Calculated properties

H-terminated Si(001)-(2×1), gain peak (mostly the scissor of BH2 bonded to two Si) in the infrared difference spectrum (after less before, reacting groups only, field normal to the surface, 20 cm-1 line width) of the step BH3(g) + H* → BH2* + H2(g) (at a surface Si atom), cell covering 2.4 square nanometres
functional: r2SCAN+rVV10
remark: not checked against measurements; this method's intensities are noisy on Si and Ge, and weak ones by twofold or more; the product may have lower forms
increase in infrared intensity per cell (equivalent single line of the same height): 5.2 km/mol

LaLuO3 perovskite, fully relaxed Pnma, axes a_pc ≤ b_pc ≤ c_pc, single-domain response at 0 K and constant strain
functional: r2SCAN+rVV10 with PBEsol's Born charges and ε∞
remark: not checked against measurements
relative permittivity ε_r in the a direction from the D–E chord between ±1 MV/cm: 32.7
field-induced polarization along a at 1 MV/cm: 2.81 μC cm⁻²
energy stored per unit volume at 1 MV/cm in the a direction: 1.41 J/cm³

gas-phase ion-pair formation e⁻ + BBr3(SMe2) → BBr3⁻ + Me2S⁺ + e⁻
functional: CCSD(T)//ωB97X-D3(BJ)
remark: not checked against measurements
thermodynamic threshold energy at 0 K: 8.58 eV

a-SiO2 with a surface Si-CH3 concentration of 4.1 × 10¹⁴ cm⁻², etch step (*O)3Si(CH3) + HF(g) + H2O(g) → (*O)3SiF + CH4(g) + H2O(g) (HF replacing CH3, with H2O as the proton's relay), reaction site: Si, initial bonds to O: 1.61, 1.64 and 1.66 Å, to C: 1.84 Å, bond broken: 1.84 Å, cell area: 1.45 nm²
functional: HSE06-D3(BJ)//r2SCAN+rVV10 with a CCSD(T) cluster correction
remark: not checked against measurements; may include the release of crowding strain; one patch of a glass that a learned potential made; one site of one small amorphous model
relative energy of the separated products (separated reactants = 0): -1.67 eV
energy of reaction from infinitely separated reactants to surface-bound products prior to desorption: -2.16 eV
ΔE for desorbing both volatile reaction products: 0.49 eV